1. IIn (Cmcm): r2SCAN, of the electrons alone, at long wavelengths linear birefringence 0.272, refraction index 3.020